Ta2AlB (P63/mmc) by r²SCAN => wavelength (dip in reflectance) 450 nm, reflectance (dip in reflectance) 39 %